Computed values

crystal	symmetry	system	functional	result	experimental value
AgZn₁₈W₁₇N₃₆(0 0 1) surface	P-6m2	-	r2SCAN	surface energy 1.6 J/m2	-
Ag₂(ClO₄)(SCN)	C2/c	Li interstitial (Liᵢ)	the study of a defect (r2SCAN, against HSE06's band edges)	defect's formation energy in mid-gap, under the growth that favours it 2.33 eV; interstitial's formation energy in mid-gap, from its element -1.68 eV	-
HgZn₇Te₈O₃₂	C2	-	r2SCANh	energy of formation -1.2 eV/atom	-
Li₄ZrO₄	Cmcm	-	r2SCAN+rVV10	net moment 0.0 μB/atom	-
Ag₂SiS₃	P2₁/c	-	r2SCAN+D4	density 4.48 g/cm³; energy above competing phases 4 meV/atom	density 4.3988 g/cm³ (monoclinic, calculated from X-ray cell)
BaCd2Cl6	P-31m	-	HSE06	theoretical least direct gap 5.57 eV	-
Sc₂Te₃(0 1 0) surface	Fddd	-	the study of adsorption in HSE06+D4 (starting from r2SCAN+rVV10's structures)	adsorption energy of O by HSE06+D4 0.47 eV; adsorption energy of S by HSE06+D4 -0.49 eV; adsorption energy of O less that of S by HSE06+D4 0.967 eV	-
BaCa₇Hf₁₂O₃₂	Cm	-	r2SCAN	bulk modulus 121 GPa	-